| Compound | Symmetry | System | Functional | Density of states within about 0.4 eV of the Fermi level [states/eV per atom] |
|---|---|---|---|---|
| Pt2Bi3Te | P-3 | Se substituting for Te, 1 in 6 | optB88-vdW | 0.460 |